optB88-vdW run on LaPtGa2, (001)-oriented film, about 9 Å thick (on the ordered crystal's own axes), with Al for the outermost Ga finished: density of states within about 0.2 eV of the Fermi level = 0.939 states/eV per atom